orthorhombic ordered Hf<sub>0.5</sub>Zr<sub>0.5</sub>O<sub>2</sub> (space group Cmmm), (100) facet, film thickness 3.4 Å by MACE-MPA-0 (machine-learned potential) -> surface energy per unit area 1.60 J m-2
rhombohedral Li<sub>2</sub>TaNbO<sub>6</sub> (space group R-3) by MACE-MPA-0 (machine-learned potential) -> Voigt–Reuss–Hill shear modulus 95.42 GPa, VRH-averaged elastic modulus E 233.7 GPa, elastic modulus C<sub>11</sub> 266.2 GPa, elastic modulus C<sub>12</sub> 56.11 GPa, elastic modulus C<sub>13</sub> 94.57 GPa, elastic modulus C<sub>33</sub> 250.2 GPa
trigonal YCuZnP<sub>2</sub> (space group P3m1) by PBEsol -> cell length a 3.920 Å, cell length c 6.457 Å
AgBiPCl, point defect S<sub>P</sub> in a sheet, biaxial strain ε<sub>∥</sub> = +1%, S doping level 25% by PBEsol (remark: doubtful) -> work function Φ 3.91 eV